Relaxed structures from a DFT study of these cases:
- W on Ga's site with added F near the interface of amorphous HfO2 on amorphous InGaZnO4
- W on Ga's site near the interface of amorphous HfO2 on amorphous InGaZnO4

They can include metastable forms and reference structures, such as a clean host or a free molecule. Learned potentials proposed many of the starting structures, and made any amorphous part.

A periodic cell (FGa19Hf40In20O160WZn20, charge +2), relaxed in r2SCAN:
261
Lattice="11 0 0 0 11 0 0 0 26.3517" pbc="T T T"
O 7.847 1.062 0.02
O 6.032 8.458 0.078
In 1.724 9.366 0.187
O 5.173 0.128 0.44
O 4.391 5.748 0.449
Ga 0.886 4.426 0.681
O 3.421 8.313 0.687
In 9.476 2.237 0.806
Zn 5.191 2.061 0.909
O 10.391 5.671 0.901
O 0.236 8.04 1.095
Zn 6.982 7.586 1.548
O 7.621 9.826 1.523
O 7.194 5.528 1.559
In 4.819 9.632 1.804
In 9.701 9.649 1.798
O 0.747 10.373 1.833
In 1.892 1.115 1.862
Zn 7.222 0.649 1.989
O 0.844 2.964 2.001
O 1.841 5.471 1.96
O 3.67 2.215 2.16
O 6.612 2.512 2.227
Ga 8.965 5.596 2.217
In 3.636 6.664 2.206
O 8.817 7.545 2.209
Zn 6.058 4.307 2.522
Ga 0.649 6.856 2.454
O 9.215 0.987 2.633
O 9.226 3.756 2.605
Zn 2.847 3.823 2.807
O 5.365 7.829 2.762
O 3.216 10.544 2.835
O 1.963 7.904 3.191
O 4.477 4.861 3.361
O 5.867 10.954 3.392
Ga 1.612 9.719 3.525
O 10.453 6.039 3.647
Zn 4.267 1.066 3.682
Zn 8.088 2.499 3.674
In 0.07 3.936 3.754
O 10.308 9.392 3.902
O 1.228 0.723 4.076
O 7.636 6.076 4.235
In 9.122 7.689 4.401
In 10.203 0.476 4.563
O 1.956 4.062 4.579
In 5.823 7.283 4.716
Ga 6.877 10.449 4.815
O 3.719 6.78 4.859
O 6.824 3.158 5.008
O 7.34 8.716 4.999
O 10.217 2.715 5.183
O 8.22 0.688 5.266
O 3.774 1.936 5.373
In 3.712 4.717 5.42
O 2.103 9.563 5.381
Ga 7.274 4.814 5.514
Ga 2.97 8.048 5.88
In 2.078 0.742 6.039
Zn 5.489 2.159 6.1
O 5.748 5.615 6.16
O 5.962 0.114 6.3
O 10.021 7.511 6.439
O 0.015 10.845 6.502
O 4.736 8.409 6.642
O 8.661 5.093 6.665
Zn 0.5 8.953 6.796
Ga 10.663 3.111 6.892
Ga 7.788 1.026 7.078
O 1.862 7.533 7.246
O 0.144 4.911 7.41
Ga 4.899 10.086 7.405
O 1.069 2.069 7.537
O 3.54 4.909 7.548
Zn 4.923 6.655 7.548
W 9.757 6.161 7.671
O 3.204 10.796 7.665
O 6.527 2.263 7.754
O 9.246 2.289 7.81
O 8.517 10.641 8.05
Zn 1.882 5.821 8.12
F 7.955 7.426 8.151
In 10.445 0.453 8.446
O 0.649 9.609 8.847
O 5.797 10.337 8.968
In 7.845 3.366 9.122
O 8.873 5.206 9.118
O 10.61 6.984 9.088
Zn 2.009 2.295 9.155
In 7.627 9.233 9.237
Ga 2.436 10.067 9.203
Zn 5.5 1.357 9.397
Ga 4.248 4.543 9.368
O 4.731 6.497 9.385
O 3.923 2.705 9.475
O 3.636 8.892 9.934
O 6.091 4.412 10.125
O 2.488 5.451 10.062
Ga 10.997 8.487 10.196
O 2.119 0.5 10.257
O 7.152 1.825 10.337
O 10.113 0.871 10.415
Ga 3.178 7.183 10.636
O 9.272 8.98 10.587
In 6.306 6.477 10.806
O 1.33 2.791 10.886
Ga 9.489 5.407 10.878
O 6.473 8.635 10.897
Ga 4.939 9.79 11.02
O 4.953 0.618 11.168
O 8.802 3.706 11.156
O 1.472 7.936 11.157
In 8.373 0.617 11.444
In 3.354 1.85 11.538
Zn 0.655 0.544 11.586
Ga 1.617 4.427 11.611
O 8.205 6.451 11.628
Zn 6.833 3.28 11.836
O 0.035 5.389 11.807
O 4.491 6.716 11.976
O 3.394 3.924 12.157
O 0.185 9.831 12.509
In 8.674 8.386 12.584
O 4.304 9.424 12.736
In 9.802 3.083 12.835
O 7.827 2.007 13.033
Ga 4.38 5.178 12.973
Ga 1.068 8.269 13.023
O 8.077 10.388 13.042
O 10.769 1.37 13.226
O 6.142 4.535 13.184
O 2.6 0.964 13.262
O 0.957 3.807 13.531
O 2.006 6.597 13.484
O 10.4 7.466 13.491
Zn 5.532 8.298 13.556
O 7.21 7.61 13.804
Zn 7.7 5.791 13.855
Zn 10.245 10.588 13.994
O 9.321 4.643 14.069
Zn 3.304 10.291 14.118
Hf 0.202 5.693 14.189
Hf 1.433 2.032 14.495
Hf 7.393 0.885 14.724
O 1.88 8.825 14.701
O 4.219 5.446 14.793
O 5.634 2.207 15.118
Hf 2.983 7.086 15.3
O 4.698 8.17 15.332
O 8.965 10.819 15.444
O 0.664 0.283 15.51
Hf 5.65 4.18 15.456
O 8.424 2.324 15.744
O 6.025 10.755 15.738
O 2.864 2.6 15.819
O 7.305 5.185 15.766
O 1.617 5.601 15.848
O 0.063 2.775 15.903
O 10.176 5.988 15.969
O 3.295 10.713 16.015
Hf 9.18 4.236 16.274
Hf 4.492 1.212 16.546
Hf 10.005 1.132 16.598
Hf 1.31 9.712 16.719
Hf 5.835 8.98 16.809
O 7.517 8.003 16.916
O 2.389 7.826 17.13
O 10.806 8.241 17.123
O 5.332 4.252 17.366
Hf 1.759 3.346 17.477
Hf 0.588 6.396 17.484
O 10.873 4.299 17.674
O 10.495 10.579 17.829
O 5.077 7.364 17.921
O 5.84 1.441 18.027
O 8.291 4.571 18.019
Hf 9.034 8.73 18.127
O 3.45 2.247 18.243
Hf 6.748 6.07 18.16
O 9.325 1.96 18.307
O 2.257 10.246 18.334
O 5.082 9.9 18.514
O 7.946 10.371 18.537
O 1.013 1.952 18.625
O 2.106 5.123 18.562
Hf 3.536 8.474 19.018
Hf 5.19 3.185 19.161
O 8.118 7.158 19.189
Hf 9.831 3.755 19.345
O 10.585 6.102 19.33
Hf 9.667 0.393 19.642
Hf 6.301 0.238 19.736
Hf 2.543 0.823 19.674
O 5.857 5.25 19.72
O 1.653 7.748 19.669
O 9.969 8.912 19.968
O 6.831 2.482 20.141
O 4.542 1.271 20.355
Hf 1.385 5.746 20.391
O 0.516 0.15 20.602
O 8.658 4.772 20.585
O 2.985 9.906 20.597
O 0.433 4.011 20.733
O 4.257 7.58 20.656
O 9.7 2.168 20.763
O 4.127 3.834 20.78
O 8.092 0.165 20.896
Hf 9.256 6.708 20.919
Hf 0.792 9.106 21.027
O 2.257 1.984 21.36
O 5.964 9.929 21.43
Hf 4.662 5.716 21.589
Hf 7.473 3.555 21.704
O 0.166 7.025 21.748
O 7.873 7.845 21.829
Hf 0.377 2.213 21.87
O 2.543 5.939 22
Hf 4.166 9.228 22.246
Hf 4.095 2.338 22.308
O 6.505 5.226 22.291
Hf 7.881 9.791 22.374
O 2.069 8.695 22.594
O 10.054 9.565 22.554
O 4.006 0.227 22.818
O 6.124 2.413 22.843
O 8.97 5.723 22.879
O 5.074 7.423 23.093
O 8.662 2.952 23.222
O 4.144 4.3 23.201
O 0.615 0.822 23.455
O 0.381 3.403 23.506
Hf 7.239 6.761 23.541
Hf 1.521 6.978 23.456
O 8.502 0.152 23.98
O 7.267 8.782 24.104
O 3.232 2.127 24.269
Hf 9.702 4.436 24.302
Hf 10.38 10.442 24.347
O 6.1 0.305 24.527
Hf 7.276 2.004 24.535
O 3.907 9.284 24.518
O 0.086 6.041 24.614
O 2.943 6.357 24.711
Hf 4.103 0.26 24.837
O 5.862 5.864 24.855
O 0.59 8.653 24.864
Hf 1.195 2.099 24.998
Hf 4.019 4.389 25.166
O 8.459 6.369 25.276
Hf 4.562 7.449 25.314
O 8.279 3.581 25.609
O 5.577 3.074 25.652
Hf 7.256 10.05 25.759
O 10.761 0.861 25.91
O 10.764 3.408 25.922
Hf 10.138 7.303 25.871
O 9.292 9.295 25.898
O 2.278 3.72 26.004
O 2.364 0.427 26.102
Zn 6.972 4.923 26.111

A periodic cell (FGa19Hf40In20O160WZn20, charge +2), relaxed in r2SCAN:
261
Lattice="11 0 0 0 11 0 0 0 26.3517" pbc="T T T"
O 7.852 1.031 0.027
O 6.027 8.427 0.073
In 1.722 9.338 0.197
O 5.171 0.114 0.449
O 4.386 5.707 0.436
Ga 0.885 4.369 0.714
O 3.423 8.283 0.667
In 9.49 2.187 0.818
Zn 5.18 2.044 0.931
O 10.394 5.62 0.907
O 0.235 7.997 1.107
Zn 6.957 7.503 1.52
O 7.613 9.79 1.521
O 7.175 5.454 1.56
In 4.843 9.591 1.791
In 9.697 9.613 1.795
In 1.889 1.078 1.878
O 0.756 10.32 1.856
Zn 7.217 0.612 1.991
O 0.816 2.914 2.033
O 1.833 5.418 1.995
O 3.658 2.195 2.192
Ga 8.957 5.544 2.188
In 3.626 6.624 2.17
O 8.794 7.487 2.168
O 6.602 2.47 2.259
Ga 0.652 6.825 2.474
O 9.225 0.933 2.62
Zn 6.063 4.266 2.607
O 9.214 3.727 2.663
O 5.348 7.777 2.748
O 3.241 10.497 2.828
Zn 2.86 3.792 2.892
O 1.997 7.855 3.179
O 4.482 4.864 3.432
O 5.871 10.91 3.404
Ga 1.676 9.665 3.541
Zn 4.273 1.015 3.692
Zn 8.073 2.439 3.702
O 10.443 6.038 3.668
In 0.062 3.926 3.789
O 10.249 9.326 3.91
O 1.249 0.616 4.083
O 7.573 6.074 4.217
In 9.06 7.653 4.37
In 10.204 0.413 4.546
O 1.95 4.072 4.631
In 5.787 7.25 4.71
Ga 6.866 10.431 4.844
O 6.798 3.17 5.015
O 3.731 6.775 4.972
O 7.302 8.688 5.013
O 8.206 0.702 5.239
O 10.335 2.579 5.173
O 3.757 1.845 5.382
O 2.074 9.472 5.424
In 3.707 4.739 5.508
Ga 7.316 4.809 5.523
Ga 2.987 8.015 6.035
In 2.057 0.675 6.054
Zn 5.447 2.183 6.118
O 9.046 4.947 6.212
O 5.981 0.136 6.332
O 5.843 5.627 6.277
O 10.968 10.781 6.492
O 9.849 7.52 6.635
O 4.717 8.484 6.705
Zn 0.463 8.902 6.778
Ga 10.698 3.001 6.888
Ga 7.774 1.071 7.06
O 1.76 7.421 7.27
Ga 4.888 10.158 7.45
O 1.054 1.942 7.604
O 3.454 4.645 7.585
O 0.188 4.741 7.565
W 9.76 5.957 7.563
Zn 5.4 6.901 7.653
O 3.16 10.774 7.687
O 6.508 2.307 7.752
O 9.217 2.294 7.78
O 8.479 10.681 8.049
Zn 1.937 5.729 8.154
F 7.146 7.706 8.24
In 10.433 0.412 8.437
O 8.357 5.452 8.587
O 0.645 9.539 8.824
O 5.717 10.46 9.044
In 7.822 3.414 9.089
Zn 2.031 2.282 9.189
Ga 2.416 10.045 9.237
Ga 4.282 4.535 9.332
O 4.704 6.466 9.335
O 10.473 6.684 9.29
In 7.564 9.404 9.339
Zn 5.499 1.412 9.476
O 3.941 2.695 9.556
O 3.65 8.904 9.97
O 2.507 5.452 10.105
Ga 10.975 8.383 10.116
O 6.097 4.426 10.164
O 2.147 0.483 10.293
O 10.162 0.879 10.398
O 7.188 1.89 10.359
O 9.292 8.986 10.54
Ga 3.191 7.189 10.635
O 9.126 3.879 10.708
Ga 9.682 5.637 10.727
In 6.334 6.537 10.733
O 1.359 2.808 10.931
O 6.452 8.71 10.976
O 1.445 7.929 11.132
Ga 4.912 9.852 11.092
O 5.017 0.679 11.319
In 8.447 0.704 11.468
O 8.266 6.49 11.477
Zn 0.681 0.535 11.614
In 3.361 1.86 11.599
Ga 1.703 4.451 11.643
Zn 6.724 3.26 11.825
O 0.065 5.325 11.893
O 4.531 6.741 11.95
O 3.454 3.933 12.198
In 8.675 8.426 12.546
O 0.172 9.86 12.543
In 9.937 3.243 12.55
O 4.249 9.413 12.769
O 7.919 2.152 12.966
Ga 4.431 5.222 12.967
Ga 1.058 8.294 13.016
O 8.04 10.441 13.006
O 10.726 1.464 13.172
O 6.176 4.551 13.179
O 2.546 0.951 13.279
O 10.393 7.465 13.441
O 2.028 6.64 13.472
Zn 5.529 8.287 13.536
O 1.04 3.837 13.574
O 7.214 7.572 13.705
Zn 7.764 5.776 13.823
O 9.363 4.621 14.007
Zn 10.249 10.657 13.996
Zn 3.283 10.303 14.149
Hf 0.224 5.706 14.175
Hf 1.39 2.054 14.499
Hf 7.381 0.944 14.658
O 1.859 8.838 14.72
O 4.253 5.489 14.786
O 5.613 2.233 15.064
Hf 2.994 7.117 15.3
O 4.715 8.206 15.327
Hf 5.673 4.205 15.437
O 8.923 10.848 15.403
O 0.623 0.283 15.502
O 7.332 5.201 15.734
O 6.041 10.801 15.721
O 8.37 2.336 15.754
O 2.835 2.595 15.825
O 1.635 5.632 15.841
O 0.021 2.764 15.913
O 10.183 5.99 15.944
O 3.295 10.732 16.039
Hf 9.191 4.233 16.238
Hf 4.497 1.237 16.53
Hf 9.953 1.13 16.589
Hf 1.294 9.723 16.724
Hf 5.847 9.017 16.805
O 7.522 8.026 16.899
O 2.395 7.846 17.135
O 10.803 8.242 17.123
O 5.353 4.249 17.349
Hf 1.76 3.342 17.489
Hf 0.591 6.397 17.472
O 10.882 4.309 17.659
O 10.476 10.584 17.82
O 5.09 7.383 17.907
O 5.836 1.447 18.023
O 8.306 4.579 17.989
Hf 6.751 6.078 18.148
Hf 9.033 8.735 18.126
O 3.454 2.255 18.246
O 9.317 1.961 18.31
O 2.239 10.252 18.346
O 5.081 9.908 18.52
O 7.938 10.377 18.535
O 2.11 5.125 18.558
O 1.013 1.97 18.659
Hf 3.537 8.479 19.013
Hf 5.199 3.19 19.155
O 8.118 7.162 19.182
Hf 9.833 3.757 19.327
O 10.585 6.102 19.323
Hf 9.666 0.396 19.647
Hf 6.301 0.24 19.738
Hf 2.545 0.826 19.68
O 5.85 5.258 19.7
O 1.653 7.748 19.671
O 9.969 8.921 19.966
O 6.831 2.477 20.147
O 4.543 1.266 20.36
Hf 1.387 5.746 20.386
O 0.511 0.152 20.609
O 8.645 4.766 20.56
O 4.257 7.576 20.649
O 2.984 9.904 20.602
O 0.426 4.015 20.735
O 9.691 2.176 20.764
O 4.137 3.826 20.777
O 8.096 0.155 20.903
Hf 9.257 6.688 20.911
Hf 0.791 9.104 21.027
O 2.259 1.982 21.375
O 5.968 9.917 21.433
Hf 4.667 5.708 21.581
Hf 7.5 3.535 21.712
O 0.161 7.014 21.747
O 7.878 7.82 21.831
Hf 0.375 2.217 21.872
O 2.546 5.93 21.995
Hf 4.167 9.217 22.243
Hf 4.104 2.328 22.307
O 6.508 5.203 22.28
Hf 7.883 9.766 22.372
O 2.067 8.682 22.596
O 10.059 9.545 22.554
O 4.008 0.218 22.823
O 6.139 2.4 22.853
O 8.969 5.676 22.87
O 5.074 7.4 23.087
O 8.683 2.918 23.233
O 4.145 4.283 23.196
O 0.61 0.807 23.455
O 0.392 3.39 23.519
Hf 7.248 6.725 23.544
Hf 1.516 6.961 23.452
O 8.505 0.124 23.986
O 7.276 8.751 24.105
O 3.245 2.119 24.284
Hf 9.701 4.416 24.321
Hf 10.388 10.414 24.346
O 6.105 0.28 24.533
Hf 7.296 1.969 24.536
O 3.92 9.266 24.507
O 0.086 6.021 24.616
O 2.939 6.33 24.706
Hf 4.108 0.24 24.842
O 5.87 5.843 24.853
O 0.591 8.628 24.872
Hf 1.196 2.069 25.002
Hf 3.998 4.353 25.16
O 8.471 6.325 25.273
Hf 4.562 7.422 25.29
O 8.279 3.546 25.617
O 5.576 3.065 25.677
Hf 7.263 10.018 25.761
O 10.773 0.817 25.919
O 10.763 3.364 25.935
Hf 10.137 7.27 25.881
O 9.296 9.264 25.902
O 2.271 3.685 26.021
O 2.369 0.4 26.11
Zn 6.908 4.829 26.122

A periodic cell (FGa19Hf40In20O160WZn20, charge +2), relaxed in r2SCAN:
261
Lattice="11 0 0 0 11 0 0 0 26.3517" pbc="T T T"
O 7.807 0.986 0.045
O 5.984 8.343 0.152
In 1.755 9.258 0.199
O 5.14 0.029 0.447
O 4.414 5.61 0.379
Ga 0.882 4.352 0.721
In 9.432 2.16 0.814
O 10.345 5.539 0.816
O 3.391 8.139 0.761
Zn 5.22 1.983 1.021
O 0.292 7.885 1.192
O 7.571 9.743 1.56
O 7.107 5.392 1.731
Zn 6.893 7.462 1.653
In 1.865 1.014 1.845
In 4.782 9.514 1.825
In 9.669 9.591 1.799
O 0.75 10.242 1.826
Zn 7.252 0.591 2.046
O 0.884 2.903 2.019
O 1.825 5.419 2.026
Ga 8.957 5.473 2.094
O 3.643 2.08 2.199
In 3.758 6.404 2.176
O 8.747 7.408 2.219
O 6.642 2.416 2.341
O 9.283 0.797 2.541
O 9.217 3.643 2.548
Ga 0.713 6.803 2.618
O 5.283 7.732 2.915
O 3.159 10.395 2.869
Zn 2.852 3.658 2.966
Zn 6.152 4.178 3.031
O 5.777 10.861 3.33
O 4.387 4.758 3.426
O 10.389 5.943 3.637
O 1.963 7.766 3.597
Ga 1.527 9.668 3.571
Zn 4.187 0.929 3.736
In 0.009 3.854 3.72
Zn 8.146 2.524 3.852
O 10.279 9.25 3.88
O 1.179 0.654 4.039
In 9.004 7.566 4.379
In 10.155 0.357 4.501
O 1.825 3.866 4.666
O 7.442 6.037 4.675
Ga 6.829 10.445 4.721
O 6.79 3.36 4.976
In 5.733 7.405 4.971
O 7.356 8.76 4.992
O 8.163 0.706 5.144
O 10.085 2.59 5.067
O 3.816 6.484 5.276
O 3.726 1.8 5.411
O 1.947 9.521 5.449
Ga 2.724 7.877 5.59
In 3.366 4.533 5.79
In 1.981 0.72 6.024
Zn 5.468 2.3 6.093
Ga 6.853 4.892 6.052
O 5.95 0.153 6.201
O 10.925 10.784 6.441
O 9.959 7.484 6.499
O 4.466 8.618 6.465
Ga 10.593 3.07 6.758
O 5.2 4.21 6.851
F 6.244 6.59 6.859
Zn 0.515 8.949 6.909
Ga 7.745 0.876 6.986
O 10.69 4.876 7.043
Ga 4.742 10.252 7.232
O 1.939 7.513 7.34
O 8.192 4.853 7.421
O 0.983 2.038 7.494
O 9.252 2.167 7.72
W 9.493 6.21 7.693
O 3.072 10.883 7.715
O 6.597 2.088 7.751
O 2.769 4.56 7.886
O 8.508 10.55 7.997
Zn 3.973 7.579 8.091
In 10.423 0.488 8.336
O 8.177 7.165 8.584
Ga 4.67 4.382 8.712
Zn 1.725 6.034 8.666
Zn 2.225 2.853 8.755
O 5.694 10.209 8.81
O 0.529 9.691 8.941
In 7.916 3.28 8.974
O 4.745 6.207 9.068
In 7.558 9.122 9.114
O 10.53 6.23 9.231
Zn 5.656 1.22 9.321
O 4.143 2.617 9.312
Ga 2.332 10.122 9.251
O 3.482 8.741 9.775
O 6.309 4.335 9.936
O 7.293 1.77 10.344
O 2.195 0.465 10.454
O 10.22 0.569 10.46
O 1.37 3.118 10.494
O 2.207 6.051 10.548
In 6.306 6.417 10.464
O 9.06 3.903 10.648
O 6.34 8.525 10.736
O 8.96 9.3 10.731
Ga 9.661 5.667 10.837
Ga 4.867 9.661 10.793
Ga 10.817 9.682 10.775
O 5.133 0.435 11.115
Zn 0.742 1.461 11.234
In 3.601 1.785 11.35
Ga 2.891 7.566 11.438
O 1.258 8.62 11.391
In 8.295 0.409 11.491
O 8.204 6.499 11.513
Ga 1.779 4.552 11.587
Zn 6.88 3.205 11.69
O 3.571 3.816 11.936
O 4.652 6.657 11.921
O 10.962 5.163 12
O 3.95 9.108 12.423
In 9.806 3.265 12.578
O 10.523 9.873 12.716
Ga 4.526 5.069 12.797
In 8.605 8.511 12.757
O 8.126 2.056 12.923
O 0.168 1.772 13.073
O 6.226 4.378 13.081
Ga 0.798 8.487 13.197
O 7.684 10.457 13.207
O 2.977 1.045 13.259
O 2.036 6.873 13.318
Zn 5.416 8.075 13.275
O 1.494 4.083 13.495
O 10.328 7.401 13.496
Zn 7.641 5.74 13.665
O 7.137 7.564 13.774
O 9.354 4.676 14.014
Zn 3.368 10.267 14.046
Zn 10.664 0.138 14.078
Hf 0.22 5.694 14.135
Hf 1.891 2.328 14.359
O 4.199 5.511 14.588
O 1.785 8.966 14.725
Hf 7.635 0.93 14.754
O 4.664 8.255 15.112
O 5.926 2.251 15.151
Hf 2.97 7.166 15.197
O 9.302 0.074 15.435
O 0.963 0.39 15.543
Hf 5.459 4.175 15.459
O 7.148 5.203 15.624
O 8.795 2.483 15.729
O 3.348 2.85 15.744
O 0.625 2.84 15.818
O 1.629 5.695 15.754
O 10.174 6.046 15.914
O 3.735 10.672 15.93
O 6.372 10.848 15.901
Hf 8.982 4.436 16.203
Hf 4.735 1.244 16.539
Hf 10.348 1.409 16.71
Hf 5.71 9.068 16.687
Hf 1.176 9.714 16.754
O 7.396 8.081 16.924
O 2.316 7.867 17.055
O 10.719 8.248 17.147
Hf 1.883 3.386 17.407
O 5.324 4.316 17.391
Hf 0.55 6.4 17.421
O 10.78 4.216 17.556
O 4.938 7.405 17.798
O 10.506 10.642 17.811
O 8.165 4.678 17.984
O 5.928 1.487 18.115
Hf 8.945 8.751 18.133
O 3.484 2.249 18.225
Hf 6.617 6.151 18.158
O 2.305 10.261 18.247
O 1.021 1.889 18.364
O 9.299 1.964 18.353
O 2.043 5.16 18.489
O 5.097 9.907 18.509
O 7.95 10.405 18.623
Hf 3.487 8.496 18.982
Hf 5.216 3.216 19.198
O 8.032 7.206 19.193
Hf 9.771 3.793 19.293
O 10.531 6.073 19.259
Hf 2.535 0.816 19.631
O 1.605 7.766 19.64
Hf 9.593 0.412 19.655
O 5.742 5.352 19.718
Hf 6.281 0.21 19.783
O 9.933 8.88 19.959
O 6.822 2.558 20.232
O 4.53 1.255 20.364
Hf 1.334 5.76 20.352
O 0.479 0.164 20.541
O 8.587 4.796 20.523
O 0.423 3.985 20.63
O 4.208 7.606 20.636
O 2.94 9.927 20.574
O 9.646 2.213 20.796
O 4.101 3.816 20.772
Hf 9.208 6.699 20.875
O 8.058 0.165 20.976
Hf 0.726 9.12 21.031
O 2.228 1.972 21.322
O 5.94 9.881 21.462
Hf 4.63 5.716 21.582
O 0.116 6.973 21.715
Hf 7.551 3.564 21.8
Hf 0.35 2.23 21.871
O 7.893 7.804 21.888
O 2.5 5.91 21.96
Hf 4.117 9.193 22.239
Hf 4.089 2.307 22.295
O 6.465 5.201 22.276
Hf 7.843 9.757 22.428
O 2.026 8.659 22.577
O 10.061 9.533 22.551
O 3.97 0.186 22.832
O 6.118 2.411 22.886
O 8.903 5.542 22.86
O 5.014 7.372 23.091
O 4.104 4.263 23.175
O 8.668 2.864 23.348
O 0.572 0.793 23.434
Hf 1.497 6.924 23.439
O 0.369 3.388 23.511
Hf 7.249 6.677 23.573
O 8.485 0.051 24.031
O 7.208 8.706 24.151
O 3.23 2.109 24.284
Hf 9.643 4.416 24.414
Hf 10.372 10.392 24.37
O 6.083 0.242 24.535
Hf 7.236 1.961 24.592
O 0.067 6.009 24.594
O 3.872 9.226 24.563
O 2.914 6.296 24.701
Hf 4.086 0.211 24.858
O 5.892 5.801 24.859
O 0.585 8.599 24.902
Hf 1.156 2.049 24.985
Hf 3.959 4.273 25.132
O 8.507 6.319 25.254
Hf 4.556 7.36 25.291
O 5.531 2.995 25.716
O 8.195 3.564 25.706
Hf 7.205 9.972 25.808
O 10.751 0.787 25.908
O 10.741 3.31 25.941
Hf 10.162 7.248 25.913
O 9.284 9.218 25.95
O 2.229 3.672 25.997
O 2.34 0.354 26.098
Zn 6.723 4.755 26.296
